## TiNbMnRu (F-43m), (110) surface, 6.5 Å film
GGA-PBEsol results
E_surf: 2.9 J m⁻²

## dihafnium sulfide (Hf₂S) (P3̄m1), (112̄0) slab, d_slab = 10.3 Å
optB88-vdW results
remark: doubtful: it includes the strain energy of another functional's geometry
E_surf: 1.9 J m⁻²

## HfAlC₂ (P4/mmm), (1 1 0) slab, d_slab = 11.3 Å
r²SCAN results
E_surf: 1.3 J m⁻²

## YZr₄N₄ (I4/m), (0 0 1) slab, d_slab = 6.8 Å
HISS results
remark: doubtful: it includes the strain energy of another functional's geometry
E_surf: 1.6 J m⁻²

## ZrIrCuAl (F4̄3m), (1 1 0) slab, d_slab = 8.9 Å
r²SCAN results
E_surf: 1.7 J m⁻²

## FrKCl2 (R-3m), (11-20) surface, 7.0 Å film
PBEsol+SOC results
E_surf: 0.2 J m⁻²

## VNbO4 (Pbcn), (010) surface, 5.7 Å film
r²SCAN results
E_surf: 1.0 J m⁻²

## AgZnGaTe₃ (Cm), (0 1 0) slab, d_slab = 8.7 Å
HSE12 results
remark: doubtful: it includes the strain energy of another functional's geometry
E_surf: 0.2 J m⁻²

## RbCrCl3 (C2/c), (110) surface, 12.0 Å film
GGA-PBEsol results
remark: not the ground state
E_surf: 0.1 J m⁻²

## HgGa₄P₄Se (R3m), (112̄0) slab, d_slab = 7.8 Å
r²SCAN+SOC results
remark: doubtful: it includes the strain energy of another functional's geometry
E_surf: 0.7 J m⁻²

## BaSrCl4 (R-3m), (11-20) surface, 7.5 Å film
r²SCAN results
E_surf: 0.3 J m⁻²

## Ti3VAl2N2 (P3m1), (11-20) surface, 4.4 Å film
r²SCAN results
E_surf: 2.3 J m⁻²

## Ca₃IrIn₃Ge₂ (P6̄2m), (101̄0) slab, d_slab = 6.3 Å
r²SCAN+SOC results
remark: doubtful: it includes the strain energy of another functional's geometry
E_surf: 1.0 J m⁻²

## Ti₄RuPd (P4/mmm), (1 1 0) slab, d_slab = 6.5 Å
MACE-MPA-0 (machine-learned potential) results
E_surf: 1.9 J m⁻²

## CaZr4Zn5 (P4/mmm), (110) surface, 9.5 Å film
r²SCAN results
E_surf: 1.5 J m⁻²

## ordered AlP₀.₂Sb₀.₈ (I4̄), (1 0 0) slab, d_slab = 4.7 Å
r²SCAN results
remark: doubtful: it includes the strain energy of another functional's geometry
E_surf: 1.0 J m⁻²

## YCu₄P₂ (P4₂/mnm), (0 0 1) slab, d_slab = 3.7 Å
r²SCAN+SOC results
remark: doubtful: it includes the strain energy of another functional's geometry
E_surf: 1.3 J m⁻²

## NbV₂Mo (P4/mmm), (1 1 0) slab, d_slab = 8.7 Å
MS-B86bl results
remark: doubtful: it includes the strain energy of another functional's geometry
E_surf: 2.5 J m⁻²

## MgIn₂ (Cm), (0 1 0) slab, d_slab = 8.4 Å
WC results
remark: doubtful: it includes the strain energy of another functional's geometry
E_surf: 0.6 J m⁻²

## LaPdAuSn₂ (P2₁/m), (0 1 0) slab, d_slab = 9.2 Å
r²SCAN results
E_surf: 1.0 J m⁻²

## Cs₂TlRuF₆ (Fm3̄m), (1 1 0) slab, d_slab = 13.0 Å
mBEEF results
remark: doubtful: it includes the strain energy of another functional's geometry
E_surf: 0.1 J m⁻²

## TaPtCuZn (F4̄3m), (1 1 0) slab, d_slab = 13.0 Å
HSE results
remark: doubtful: it includes the strain energy of another functional's geometry
E_surf: 2.1 J m⁻²

## Pt₃Ag₂ (I4/mmm), (1 1 0) slab, d_slab = 3.9 Å
HISS results
remark: doubtful: it includes the strain energy of another functional's geometry
E_surf: 1.6 J m⁻²

## hexagonal nickel nitride, (112̄0) slab, d_slab = 9.1 Å
HSE results
remark: doubtful: it includes the strain energy of another functional's geometry
E_surf: 1.9 J m⁻²